First-principles data

formula  symmetry  theory  result
Ag8InGa2  Cm  r2SCAN  average nearest-neighbor distance around In (CN = 12) 2.951 Å; average nearest-neighbor distance around Ga (CN = 12) 2.899 Å
Ni5Al2In  Cmmm  r2SCAN  average nearest-neighbor distance around In (CN = 12) 2.650 Å